First-principles data

TaMoSi (space group P-62m, No. 189), (10-10) surface plane, thickness t = 17.9 Å by PBEsol → E_vac − EF 4.53 eV
K2CdSnS4 (space group C2, No. 5), iodine at the sulfur position (site 2 of 2), x_I = 4.17% by HSE06 → calculated widest gap in the density of states around EF 1.203 eV, calculated energy gap between occupied and unoccupied states 1.102 eV, net spin magnetisation per cell 1 μB, largest on-site spin moment 0.196 μB [expt.: undoped K2CdSnS4 (monoclinic): band gap = 2.2 eV]
IrPTe (space group Pca21, No. 29) by PET-OMAD-S (machine-learned potential) → bulk modulus B 157 GPa
CdSnZnO3 (space group P21/m), (010) surface, 4.4 Å film by PBEsol → ionisation energy 5.47 eV
BiTeO4 (space group C2, No. 5), selenium at the bismuth position (site 3 of 3), sublattice concentration 1/4 by HSE06 → calculated widest gap in the density of states around EF 1.585 eV, calculated energy gap between occupied and unoccupied states 0.000 eV
CdZn2Te3 (space group Cc, No. 9), copper at the cadmium position, sublattice concentration 1/6 by HSE06 (remark: doubtful: it includes the strain energy of another functional's geometry) → energy of substitution 1.53 eV
Cr2ZnN (space group Cmcm, No. 63) by MACE-MPA-0 (machine-learned potential) → atomic volume 11.1 Å^3/atom
Nb3Ru5Co2Ag2 (space group Pm, No. 6), neutral interstitial carbon, 24-atom host supercell, chemical potentials taken from the elemental phases by PBEsol → energy of formation 0.34 eV
MoReSe4 (space group Pmmn, No. 59) by MS-PBEl → density of states N(E) averaged over approximately EF ± 0.4 eV 0.405 states/eV per atom
LaPtI, tellurium at the iodine position in a sheet, sublattice concentration 1/8 by r2SCAN (remark: doubtful) → E_vac − E_CBM 4.86 eV
In8P2SnAs5 (space group P2, No. 3), distant pair by r2SCAN → calculated energy gap between occupied and unoccupied states 0.000 eV
magnesium nitride (space group Ia-3, No. 206), strontium at the magnesium position, sublattice concentration 1/24 by PBEsol → energy of substitution 1.48 eV